Calculated properties

N-covered Ge(100) at 6.3 N atoms/nm², starting from the clean p(2×2) buckled-dimer surface, removal of one surface atom as Ge(g), lateral cell area of 1.28 nm² by RPBE//r²SCAN+rVV10 (remark: not checked against measurements; a rebuilt layer, which a real surface needn't reach; an upper bound) → energy cost of removal at the easiest site found, with any ligands abstracted from the surface 3.67 eV
7.5 I/nm² adsorbed on the initially bare 4H-SiC (11-20) surface, removal of one surface atom as SiI4(g), lateral cell area of 1.07 nm² by RPBE//r²SCAN+rVV10 (remark: not checked against measurements; an upper bound) → energy cost of removal at the easiest site found, with any ligands abstracted from the surface 0.04 eV